Calculated properties

crystal & case & functional & remark & reaction threshold energy from thermochemistry at 0 K [eV] \\
\hline
reaction RuI(CO)(g) + e⁻ → Ru(CO)⁺(g) + I⁻(g) + e⁻ & - & PBE0-D3(BJ)//ωB97X-D3(BJ) & not checked against measurements; a ground state's spin is unsure & 7.13 \\
the gas-phase dissociative electron attachment e⁻ + FeH(CO)2 → Fe(CO)2⁻ + H & - & B2GP-PLYP-D3(BJ)//ωB97X-D3(BJ) & not checked against measurements; a ground state's spin is unsure; spin-contaminated & 1.45 \\
gas-phase dissociative electron attachment e⁻ + Bi(NMe2) → Bi⁻ + NMe2 & - & CCSD(T)//ωB97X-D3(BJ) & not checked against measurements; a ground state's spin is unsure & 0.43 \\
GeF(OH)⁺ + F + 2e⁻ channel in electron ionization of gaseous GeF$_2$(OH) & - & ωB97M-V//ωB97X-D3(BJ) & not checked against measurements & 13.46 \\
gas-phase dissociative electron attachment e⁻ + SiI(OMe) → Si(OMe) + I⁻ & - & ωB97M-V//ωB97X-D3(BJ) & not checked against measurements & 0.23 \\
the gas-phase ion-pair formation e⁻ + GeMeBr2 → GeBr2⁻ + CH3⁺ + e⁻ & - & B2GP-PLYP-D3(BJ)//ωB97X-D3(BJ) & not checked against measurements & 9.47 \\
the gas-phase dissociative ionization e⁻ + Al(tBu)3 → Al(tBu)2 + tBu⁺ + 2 e⁻ & - & r2SCAN-D4//ωB97X-D3(BJ) & not checked against measurements & 9.21 \\
Cl atom elimination from MoOCl upon gas-phase electron capture to leave the MoO⁻ anion & - & CCSD(T)//ωB97X-D3(BJ) & not checked against measurements; some of this molecule's thresholds have a large triples correction; a ground state's spin is unsure & 3.51 \\
dissociative ionization channel e⁻ + GaH$_3$(AsH$_3$)(g) → GaH$_3$⁺(g, loosely bound fragments) + AsH$_3$(g) + 2 e⁻ & - & PBE0-D3(BJ)//ωB97X-D3(BJ) & not checked against measurements & 10.52 \\
gas-phase ion-pair formation e⁻ + MoMeCl2 → MoCl2⁻ + CH3⁺ + e⁻ & - & PBE0-D3(BJ)//ωB97X-D3(BJ) & not checked against measurements & 10.07 \\
gas-phase dissociative ionization e⁻ + SnCl3(dmae) → SnCl2(dmae)⁺ + Cl + 2 e⁻ & dmae: 2-dimethylaminoethoxo & ωB97M-V//ωB97X-D3(BJ) & not checked against measurements & 10.10 \\
gas-phase reaction e + RhH$_2$F → RhHF + H⁺ + 2e & - & PBE0-D3(BJ)//ωB97X-D3(BJ) & not checked against measurements; a species has a lower, rearranged form & 16.28 \\
SiFI₂ + F⁺ + 2e⁻ channel in the electron ionization of gas-phase SiF₂I₂ & - & ωB97M-V//ωB97X-D3(BJ) & not checked against measurements & 23.90 \\
gas-phase dissociative ionization e⁻ + SnMe(NMe2) → SnMe + NMe2⁺ + 2 e⁻ & - & ωB97M-V//ωB97X-D3(BJ) & not checked against measurements; a ground state's spin is unsure; the ion is taken intact, though it has a lower isomer & 11.49 \\
the gas-phase dissociative electron attachment e⁻ + MnCl(CO)2 → Mn(CO)2⁻ + Cl & - & r2SCAN-D4//ωB97X-D3(BJ) & not checked against measurements; a ground state's spin is unsure & 3.12 \\
gas-phase dissociative ionization e⁻ + GaCl2(NEt2) → GaCl(NEt2) + Cl⁺ + 2 e⁻ & - & r2SCAN-D4//ωB97X-D3(BJ) & not checked against measurements & 17.30 \\